Calculated properties

Si2 adsorbed on Mo(321); rev-vdW-DF2 (remark: this method missed its lab check; an adsorbate's atoms are at most weakly bonded to each other); formation energy (against SiH4(g) and H2(g)): -3.45 eV